Computed values

antipolar Pbca phase of HfO2 with La and V substituted on 9.38% and 9.38% of the cation sites, respectively, cell and ions relaxed to zero stress, single Hf26La3V3O64 SQS cell; r2SCAN+rVV10; ECN(La) 6.9; average first-shell bond length of La 2.382 Å; ECN(Hf) 6.7; average first-shell bond length of Hf 2.134 Å; ECN(V) 4.4; average first-shell bond length of V 1.840 Å
a single Zn adatom at an A step (with a square microfacet) of Hf(0001); RPBE (remark: the same calculation in r2SCAN+rVV10 missed its lab check on metal adatoms; the slab's magnetism may be an artefact); adatom binding energy at the foot of the step, relative to the free atom (negative if bound) -1.540 eV
low quartz (SiO2), complex of a silicon vacancy defect and a tin atom occupying a silicon lattice site, spin-polarized, total moment 1 μB at charge state -1 and 0 μB at charge state -2, not the lowest-energy structure but a metastable one at charge state -2; DD-r2SCAN (remark: the same atoms are lower as another defect; it has rearranged away from the named sites; one vibration describes it poorly; such values missed their lab check); dimensionless Huang–Rhys coupling constant S for the defect relaxing in charge state -1 from its charge -2 geometry 100; effective vibrational quantum ħΩ at charge -1 along the generalized coordinate Q between charge states -1 and -2 17 meV; dimensionless Huang–Rhys coupling constant S for the defect relaxing in charge state -2 from its charge -1 geometry 74; effective vibrational quantum ħΩ at charge -2 along the generalized coordinate Q between charge states -1 and -2 20 meV; emission bandwidth at 0 K for electron capture by a center of charge -1 0.53 eV
GaAs (space group F-43m), As-site S at the Ga core of the vacancy-type Frank partial dislocation, b = 1/3⟨111⟩, line direction ⟨110⟩, stacking fault on (111), lowest-energy core structure found, one defect per 16.0 Å of dislocation line; DFT-r2SCAN (remark: this method missed its lab check in Si; includes the potential of a charged line, which depends on the cell); defect–dislocation binding energy at E_F = E_V + 0.09 eV, positive for attraction 0.45 eV; defect–dislocation binding energy at E_F = E_V + 0.85 eV, positive for attraction 0.45 eV